DFT results

Calculations on Al substituting for Hf paired with an O vacancy at the 180° domain wall on (010) in polar orthorhombic (Pca2₁) HfO2 (tetragonal mode preserved across the wall, polar layers in registry, charge state +1, defect pair at (0, 0, 0) and (-0.25, -0.25, 0.25) in the nonpolar parent cell, 3-fold coordinated O site, one pair per 53 Å² of wall, wall motion with O remaining inside its cation tetrahedron) with LDA on r²SCAN+rVV10 geometries (remark: not checked against measurements) yield a DW migration barrier, defect-free, same wall area of 0.191 eV.
With LDA on r²SCAN+rVV10 geometries, we obtain for La in place of Hf at the 180° domain wall on (010) in polar orthorhombic (Pca21) Hf0.5Zr0.5O2 (with the tetragonal pattern reversed and the polar layers in register, which is locally Pbca, cations ordered in planes that alternate along c, charge -1, defect at (0, 0, 0) of the non-polar parent's cell, one defect per 53 Å² of wall, wall moving with oxygen crossing the cation plane) (remark: not checked against measurements) a DW migration barrier, defect-free, same wall area of 0.766 eV.
Calculations on Cr substituting for Ga at the 180° domain wall on (10-10) in wurtzite GaN (zigzag-type IDB*, defect charge state 0, defect coverage of one per 99 Å² of wall, planar wall displacement) with LDA on r²SCAN+rVV10 geometries (remark: not checked against measurements) yield a DW migration barrier, defect-free, same wall area of 3.459 eV.
With HSE06 on r²SCAN+rVV10 geometries, we obtain for Zn substituting for Al at the 180° domain wall on (11-20) in wurtzite AlN (armchair inversion domain wall, charge state q = -1, areal defect density 1/(107 Å²), flat-wall motion) (remark: not checked against measurements) a DW migration barrier, defect-free, same wall area of 2.017 eV.
Calculations on N in place of O at the 180° domain wall on (010) in polar orthorhombic (Pca21) HfO2 (with the tetragonal pattern kept and the polar layers in register, at -1% biaxial strain across the polar axis, charge -1, defect at (0.25, 0.25, 0.25) of the non-polar parent's cell, 4-fold O site, one defect per 53 Å² of wall, wall moving with oxygen staying in its cation tetrahedron) with r²SCAN on r²SCAN+rVV10 geometries (remark: not checked against measurements) yield a DW migration barrier, defect-free, same wall area of 0.235 eV.
With LDA on r²SCAN+rVV10 geometries, we obtain for Al substituting for Hf paired with an O vacancy at the 180° domain wall on (010) in polar orthorhombic (Pca2₁) Hf0.5Zr0.5O2 (Pbca-like DW, reversed tetragonal mode, in-register polar layers, c-layered cations, q = +1, pair at nonpolar parent positions (0, 0, 0) and (-0.25, -0.25, -0.25), O site (CN = 3), A_DW = 53 Å² per pair, DW motion via the through-cation-plane O path) (remark: not checked against measurements) a DW migration barrier, defect-free, same wall area of 0.766 eV.
Calculations on Zr substituting for Al at the 180° domain wall on (10-10) in wurtzite AlN (zigzag-type IDB*, defect charge state +1, defect coverage of one per 185 Å² of wall, planar wall displacement) with LDA on r²SCAN+rVV10 geometries (remark: not checked against measurements) yield a DW migration barrier, defect-free, same wall area of 5.791 eV.
Calculations on Y substituting for Zr paired with an O vacancy at the 180° domain wall on (100) in polar orthorhombic (Pca2₁) ZrO2 (with the tetragonal pattern reversed and the polar layers in register, charge +1, defect at (0, 0, 0) and (0.25, -0.25, 0.25) of the non-polar parent's cell, 3-fold O site, one defect per 51 Å² of wall, wall moving with oxygen crossing the cation plane) with LDA on r²SCAN+rVV10 geometries (remark: not checked against measurements) yield a DW migration barrier, defect-free, same wall area of 0.103 eV.
Calculations on Be in place of Al at the 180° domain wall on (10-10) in wurtzite AlN (the zigzag inversion boundary IDB*, charge -1, one defect per 185 Å² of wall, wall moving held flat) with LDA on r²SCAN+rVV10 geometries (remark: not checked against measurements) yield a DW migration barrier, defect-free, same wall area of 5.791 eV.
With r²SCAN+rVV10, we obtain for Y dopant on the Hf site at the 180° (100) domain wall in orthorhombic Pca2_1 HfO2 (with the tetragonal pattern reversed and the polar layers in register, charge -1, defect at (0, 0, 0) of the non-polar parent's cell, one defect per 51 Å² of wall, wall moving with oxygen crossing the cation plane) (remark: not checked against measurements) a DW migration barrier, defect-free, same wall area of 0.097 eV.
Calculations on Hf substituting for Al at the 180° domain wall on (21-30) in wurtzite AlN (kinked IDB* (one kink per 2½ cells) advancing by kink motion, -2% biaxial strain in the plane normal to the polar axis, defect charge +1, wall area per defect 81 Å²) with PBEsol on r²SCAN+rVV10 geometries (remark: not checked against measurements) yield a DW migration barrier, defect-free, same wall area of 1.161 eV.
With r²SCAN on r²SCAN+rVV10 geometries, we obtain for Si in place of Al at the 180° domain wall on (10-10) in wurtzite AlN (the zigzag inversion boundary IDB*, at +2% biaxial strain across the polar axis, charge +1, one defect per 93 Å² of wall, wall moving held flat) (remark: not checked against measurements) a DW migration barrier, defect-free, same wall area of 2.541 eV.